Computed values

r2SCAN meta-GGA run on FePdP6 (C2/m) finished: shortest Fe–P distance = 2.21 Å, nearest-neighbour spacing d(P–P) = 2.24 Å, shortest Pd–P distance = 2.35 Å
r2SCAN meta-GGA run on HfZrTiNi2Pd2As4 (Pm) finished: Drude plasma frequency = 1.17 eV, rms Fermi velocity ⟨v_F²⟩^(1/2) = 2.38 ×10⁵ m/s, ρ_0 × λ = 94.2 ×10⁻¹⁶ Ω m², lowest Drude plasma frequency = 1.05 eV, ħω_p (max) = 1.28 eV, product of resistivity and electron mean free path along the most favourable axis = 79.2 ×10⁻¹⁶ Ω m²
r2SCAN meta-GGA run on tetragonal Mn2CrGa (P4/mmm, tetragonal) finished: electric field gradient V_zz at Mn = -2.74 ×10²¹ V/m², Mn quadrupolar asymmetry parameter η_Q = 0.21, absolute value of the nuclear quadrupole coupling constant of manganese = 21.8 MHz, Mn NQR frequency ν_NQR (highest line) = 6.49 MHz, electric field gradient V_zz at Cr = -0.93 ×10²¹ V/m², Cr quadrupolar asymmetry parameter η_Q = 0.00
r2SCAN meta-GGA run on orthorhombic MoPt (Amm2, orthorhombic) finished: nearest-neighbour spacing d(Mo–Mo) = 2.74 Å, shortest Mo–Pt distance = 2.74 Å, nearest-neighbour spacing d(Pt–Pt) = 2.75 Å
r2SCAN+rVV10 run on hexagonal La2Tc2Cl (P63/mmc, hexagonal) finished: ε_1 at 633 nm = 4.2, Im(ε) at 633 nm = 13
r2SCAN+rVV10 run on trigonal ZrTeSe (P3m1, trigonal) finished: lightness (L*) = 70, a* (CIELAB colour) = 7, CIELAB b* = 25, colour coordinate C* (CIELAB) = 26
r2SCAN meta-GGA run on BaAu2Al3 (Cmcm) finished: spectral width of the indefinite-permittivity range = 0.00 eV, mean imaginary part of the interband dielectric function from 800 to 2500 nm = 30
r2SCAN+U shifted to the HSE06 gap run on monoclinic BiVSbO6 (C2/c, monoclinic) finished: refractive index extrapolated to infinite wavelength = 2.24, high-frequency dielectric constant = 5.03, 589 nm refractive index = 2.36, optical birefringence (λ → ∞) = 0.114, optical birefringence at 589 nm = 0.135, photon energy at which the direct absorption coefficient reaches 1 μm⁻¹ = 2.56 eV
r2SCAN meta-GGA run on monoclinic NdSmO2(O2) (Cm, monoclinic) finished: electron effective mass m_e* at 19° from a = 0.74 m_e, b-axis electron effective mass = 0.78 m_e, electron effective mass in a direction tilted 19 degrees from the perpendicular to the ab plane = 2.4 m_e
r2SCAN meta-GGA run on hexagonal RbSrBO3 (P63/mmc, hexagonal) finished: average Bader charge of Rb = 0.83 e, average Bader charge of Sr = 1.63 e, average Bader charge of B = 2.39 e, average Bader charge of O = -1.62 e
r2SCAN meta-GGA run on tetragonal Ca2Rh4ZnSn3 (P-4m2, tetragonal), 119Sn Mössbauer parameters finished: average Mössbauer isomer shift (IS) referenced to CaSnO3 or SnO2 = 1.69 mm/s
r2SCAN meta-GGA run on orthorhombic In3Ga2Sn3 (Immm, orthorhombic) finished: average volume per atom = 25 A^3/atom
r2SCAN meta-GGA run on monoclinic Y3Zn4Al2 (C2/m, monoclinic) finished: Y 4d electron count per atom (filled states) = 2.4, band center ε_4d − E_F of occupied Y states = -1.93 eV, Zn 3d electron count per atom (filled states) = 9.9, band center ε_3d − E_F of occupied Zn states = -7.31 eV, Al 3p electron count per atom (filled states) = 2.9, band center ε_3p − E_F of occupied Al states = -2.14 eV
r2SCAN meta-GGA run on cubic ScMgRh4 (F-43m, cubic) finished: average Bader volume of Sc = 11.1 Å³, average Bader volume of Mg = 6.0 Å³, average Bader volume of Rh = 19.7 Å³
r2SCAN+rVV10 run on orthorhombic InSb3 (Amm2, orthorhombic) finished: lightness (L*) = 87, a* (CIELAB colour) = 0.00, CIELAB b* = -1, colour coordinate C* (CIELAB) = 1
r2SCAN meta-GGA run on tetragonal Ti2AgIn3 (P4/mmm, tetragonal) finished: density of states at the Fermi energy = 0.54 per eV per atom
r2SCAN+rVV10 run on monoclinic C8H20I4N2Pb (P21/c, monoclinic) finished: ΔE_hull = 44 meV atom⁻¹, cohesive energy E_c = 3.93 eV/atom, theoretical density = 3.12 g/cm^3, formation energy per atom including spin-orbit coupling = -0.291 eV/atom
r2SCAN+rVV10 run on orthorhombic CdHF (Fmmm, orthorhombic) finished: nearest-neighbour spacing d(H–H) = 0.75 Å, shortest Cd–F distance = 2.36 Å
r2SCAN meta-GGA run on Zr6Os7Al16 (Fm-3m) finished: interband ε_2 at 3 eV = 9.5, interband ε_2 at 5 eV = 9.1
r2SCAN meta-GGA run on tetragonal Ca2NiIr3Ga4 (P-4m2, tetragonal) finished: shortest Ir–Ga distance = 2.44 Å, shortest Ni–Ga distance = 2.44 Å, shortest Ca–Ir distance = 3.16 Å
r2SCAN meta-GGA run on Ca2Rh3GaSi4 (P-4m2) finished: electric field gradient V_zz at Ca = 1.64 ×10²¹ V/m², Ca quadrupolar asymmetry parameter η_Q = 0.26, absolute value of the nuclear quadrupole coupling constant of calcium = 1.62 MHz, Ca NQR frequency ν_NQR (highest line) = 0.344 MHz, electric field gradient V_zz at Ga = -2.72 ×10²¹ V/m², Ga quadrupolar asymmetry parameter η_Q = 0.00
r2SCAN+rVV10 run on orthorhombic In5Te3 (Cmcm, orthorhombic) finished: ε_1 at 633 nm = 4.2, Im(ε) at 633 nm = 32
r2SCAN+rVV10 run on monoclinic TlAuSnS3 (P21/m, monoclinic), 119Sn Mössbauer parameters finished: isomer shift at Sn nuclei (CaSnO3 or SnO2 standard) = 1.24 mm/s, electric quadrupole splitting at the tin nucleus = 0.57 mm/s, electric field gradient V_zz at Sn = -6.57 ×10²¹ V/m², Sn quadrupolar asymmetry parameter η_Q = 0.49
r2SCAN meta-GGA run on orthorhombic HfV4B2 (Cmmm, orthorhombic) finished: magnetization = 0.002 T, electron spin polarisation at ε_F = 0.0 %